Computed values

LiTaCoGa in F-43m by HSE06 -> calculated widest DOS gap near the Fermi level E_F 1.580 eV, calculated energy gap between occupied and unoccupied states 1.580 eV